DFT results

Compound & System & Method & Remark & Result \\
\hline
antipolar orthorhombic (Pbca) ZrO2 with Gd on 12.5% of the cation sites, Ge on 6.25% of the cation sites and compensating vacancies on 3.12% of the O sites & stress-free, one quasi-random Zr26Gd4Ge2O62 cell & GGA-PBEsol & not checked against measurements; 4f levels left out & computed E$_g$ (counting any defect levels) 3.6 eV \\
(100)-oriented 180° domain boundary in polar orthorhombic HfO$_2$, space group Pca2_1 & tetragonal pattern unchanged across the wall, polar layers staggered by half a cell, nonpolar axes a and b strained by -3% and 0%, respectively & r2SCAN+rVV10 & not checked against measurements & computed E$_g$ (of a single domain, on the supercell's k-mesh) 4.9 eV; computed E$_g$ (with the walls, on the supercell's k-mesh) 4.8 eV; VBM energy measured from the VBM of a single domain 0.07 eV; conduction band edge relative to a single domain's -0.03 eV \\
tetragonal (P42/nmc) phase of Hf$_{0.5}$Zr$_{0.5}$O$_2$ doped with Y on 12.5% of cation sites, with 3.12% of the O sites vacant for charge compensation & 0% biaxial strain relative to the polar phase's (111) plane, lowest-energy orientation for this phase, one Hf$_{14}$Zr$_{14}$Y$_4$O$_{62}$ SQS cell & r2SCAN+rVV10 & not checked against measurements; the tetragonal cell is distorted, and is tetragonal only on average & computed E$_g$ (counting any defect levels) 4.3 eV \\
rs-ZnO with 16.7 cation% Mg & stress-free, Zn$_{40}$Mg$_8$O$_{48}$ SQS supercell, one configuration & r²SCAN & the same calculation in HSE06 missed its lab check & computed E$_g$ (counting any defect levels) 2.0 eV \\
monoclinic (P21/c) Hf0.5Zr0.5O2 with Ce on 12.5% of the cation sites & clamped to the polar phase's (001) plane at +2% biaxial strain, in its own lowest orientation, one quasi-random Hf14Zr14Ce4O64 cell & HSE06 on r2SCAN+rVV10 geometries & not checked against measurements & computed E$_g$ (counting any defect levels) 3.9 eV \\
Ca,Mo:HfO$_2$, orthorhombic Pbcn, 6.25% Ca + 6.25% Mo on cation sites & stress-free, Hf$_{28}$Ca$_2$Mo$_2$O$_{64}$ SQS supercell, one configuration & HSE06 on r2SCAN+rVV10 geometries & not checked against measurements & computed E$_g$ (counting any defect levels) 3.5 eV \\
polar orthorhombic (Pca21) Hf0.5Zr0.5O2 & (001) film at -3% biaxial strain, one quasi-random Hf16Zr16O64 cell, uniform polarization reversal through the tetragonal structure & HSE06 on r2SCAN+rVV10 geometries & - & computed E$_g$ (at the transition state) 5.9 eV \\
tetragonal (P42/nmc) phase of HfO$_2$ doped with La on 6.25% of cation sites, with 1.56% of the O sites vacant for charge compensation & +2% biaxial strain relative to the polar phase's (111) plane, lowest-energy orientation for this phase, one Hf$_{30}$La$_2$O$_{63}$ SQS cell & GGA-PBEsol & not checked against measurements; the tetragonal cell is distorted, and is tetragonal only on average & computed E$_g$ (counting any defect levels) 4.1 eV \\
anatase TiO2 with 2 Al for Ti and 1 O vacancy in 8 formula units & one quasi-random cell, stress-free, space group P-1 & DFT-LDA & not checked against measurements; the anatase cell is partly reconstructed; its symmetry isn't settled & computed E$_g$ 2.8 eV \\
wurtzite-structure ZnO with 66.7% of its cation sites occupied by Mg & (0001) film, in-plane biaxial strain +1%, a single quasi-random Mg$_{32}$Zn$_{16}$O$_{48}$ configuration & GGA-PBEsol & the same calculation in HSE06 missed its lab check & computed E$_g$ (counting any defect levels) 2.2 eV \\
Sr-doped polar orthorhombic HfO$_2$ (Pca2₁) with Sr on 6.25% of cation sites, compensating vacancies on 3.12% of O sites, and the dopants filling adjacent cation planes normal to b in turn & no external stress, supercell composition Hf$_{30}$Sr$_2$O$_{62}$ & r²SCAN & not checked against measurements & computed E$_g$ (counting any defect levels) 4.0 eV \\
wurtzite GaN with B on 16.7% of the cation sites & (0001) film at -1% biaxial strain, one quasi-random Ga40B8N48 cell & HSE06 on r2SCAN+rVV10 geometries & this method missed its lab check & computed E$_g$ (counting any defect levels) 3.7 eV \\